First-principles data

| Crystal | Symmetry | Case | Method | Remark | Result |
|---|---|---|---|---|---|
| wurtzite BeO | No. 186 | potassium interstitial ($\mathrm{K_{i}}$), atoms exchanged with reservoirs of the pure elements | rev-vdW-DF2 with HSE06 band edges | a lower state may be missing; not checked against measurements | defect formation enthalpy with the Fermi energy at midgap 10.71 eV; preferred defect charge q with the electron chemical potential at mid-gap 1 e |
| orthorhombic SrBi$_2$Ta$_2$O$_9$ | No. 36 | substitutional gadolinium impurity at the tantalum site (GdTa), atoms exchanged with reservoirs of the pure elements | rev-vdW-DF2 with HSE06 band edges | not converged with the cell's size; the guest's 4f shell is frozen; not checked against measurements | defect formation enthalpy with the Fermi energy at midgap 2.46 eV; preferred defect charge q with the electron chemical potential at mid-gap -2 e |
| CuAu-ordered GaAlAs2 | P-4m2 | Sr on Ga's site, an ordered alloy, with the pure elements as reservoirs | HSE | a lower state may be missing; not checked against measurements | defect formation enthalpy with the Fermi energy at midgap 0.96 eV; preferred defect charge q with the electron chemical potential at mid-gap -1 e; formation energy in the +1 charge state with the Fermi level at the valence band maximum 1.25 eV; formation energy in the 0 charge state with the Fermi level at the valence band maximum 1.39 eV; formation energy in the -1 charge state with the Fermi level at the valence band maximum 1.89 eV |
| ordered Ga$_{0.5}$Al$_{0.5}$Sb | No. 115 | substitutional arsenic impurity at the gallium site (AsGa), ordered alloy, chemical potentials referenced to the elemental phases | r2SCAN+rVV10 with HSE06 band edges | not checked against measurements | defect formation enthalpy with the Fermi energy at midgap 1.68 eV; preferred defect charge q with the electron chemical potential at mid-gap 0.00 e |
| BiSbTe$_3$ | No. 10 | substitutional phosphorus impurity at the bismuth site (PBi), ordered alloy, chemical potentials referenced to the elemental phases | rev-vdW-DF2 with HSE06 band edges | an unsure finite-size correction; not checked against measurements | defect formation enthalpy with the Fermi energy at midgap 1.05 eV; preferred defect charge q with the electron chemical potential at mid-gap 0.00 e |
| ceria (CeO2) | Fm-3m | Li on Ce's site, with the pure elements as reservoirs | r2SCAN with HSE06 band edges | not checked against measurements | defect formation enthalpy with the Fermi energy at midgap 9.96 eV; preferred defect charge q with the electron chemical potential at mid-gap -3 e |
| Al7BN8 | Cm | Re on B's site, an ordered alloy, in the growth that favours it most, with chemical potentials relative to the elements of 0 eV for Re and -1.72 eV for B | r2SCAN with HSE06 band edges | the host itself is unstable; the chemical potentials are unsure; not checked against measurements | defect formation enthalpy with the Fermi energy at midgap 1.82 eV |
| ordered Ga$_{0.75}$Al$_{0.25}$P | No. 215 | oxygen interstitial ($\mathrm{O_{i}}$), ordered alloy, chemical potentials referenced to the elemental phases | rev-vdW-DF2 with HSE06 band edges | a lower state may be missing; not checked against measurements | defect formation enthalpy with the Fermi energy at midgap -1.76 eV; preferred defect charge q with the electron chemical potential at mid-gap 0.00 e |
| inverse spinel Zn$_2$SnO$_4$ | No. 91 | substitutional beryllium impurity at the zinc site (BeZn), site 4a, first shell 6 × O at 2.13 Å on average, μ$_i$ = μ$_i$(elemental) | r2SCAN with HSE06 band edges | not checked against measurements | defect formation enthalpy with the Fermi energy at midgap -1.60 eV; preferred defect charge q with the electron chemical potential at mid-gap 0.00 e |
| ordered Mg$_{0.125}$Zn$_{0.875}$Se | No. 216 | argon interstitial ($\mathrm{Ar_{i}}$), ordered alloy, chemical potentials referenced to the elemental phases | rev-vdW-DF2 with HSE06 band edges | a lower state may be missing; not checked against measurements | defect formation enthalpy with the Fermi energy at midgap 3.43 eV; preferred defect charge q with the electron chemical potential at mid-gap 0.00 e |
| YAl3N4 | Cm | Ba on Al's site, an ordered alloy, on the 2a site with 4 N neighbours at a mean 1.96 Å, with the pure elements as reservoirs | HSE | not checked against measurements | defect formation enthalpy with the Fermi energy at midgap 2.93 eV; preferred defect charge q with the electron chemical potential at mid-gap -1 e; formation energy in the +1 charge state with the Fermi level at the valence band maximum 3.80 eV; formation energy in the 0 charge state with the Fermi level at the valence band maximum 4.17 eV; formation energy in the -1 charge state with the Fermi level at the valence band maximum 4.80 eV |
| cubic ZnS | - | ruthenium interstitial ($\mathrm{Ru_{i}}$), atoms exchanged with reservoirs of the pure elements | r2SCAN with HSE06 band edges | a lower state may be missing; not checked against measurements | defect formation enthalpy with the Fermi energy at midgap 3.77 eV; preferred defect charge q with the electron chemical potential at mid-gap 1 e |
| galena (PbS) | Fm-3m | As on S's site, with the pure elements as reservoirs | HSE | not checked against measurements | defect formation enthalpy with the Fermi energy at midgap 1.35 eV; preferred defect charge q with the electron chemical potential at mid-gap -1 e; formation energy in the -1 charge state with the Fermi level at the valence band maximum 1.76 eV |
| ordered In$_{0.125}$Al$_{0.875}$N | No. 8 | substitutional lithium impurity at the indium site (LiIn), ordered alloy, chemical potentials referenced to the elemental phases | r2SCAN with HSE06 band edges | an unsure finite-size correction; not checked against measurements | defect formation enthalpy with the Fermi energy at midgap 1.14 eV; preferred defect charge q with the electron chemical potential at mid-gap -2 e |
| ordered Ga$_{0.125}$Al$_{0.875}$N | No. 8 | manganese interstitial ($\mathrm{Mn_{i}}$), ordered alloy, chemical potentials referenced to the elemental phases | r2SCAN with HSE06 band edges | a lower state may be missing; not checked against measurements | defect formation enthalpy with the Fermi energy at midgap 5.84 eV; preferred defect charge q with the electron chemical potential at mid-gap 1 e |
| Dy<sub>2</sub>O<sub>3</sub> | Ia-3 | Co at the Dy position, on the 8a site with 6 O neighbours at a mean 2.28 Å, with the pure elements as reservoirs | r2SCAN with HSE06 band edges | the guest's 4f shell is frozen; not checked against measurements | defect formation enthalpy with the Fermi energy at midgap 7.68 eV; preferred defect charge q with the electron chemical potential at mid-gap -1 e |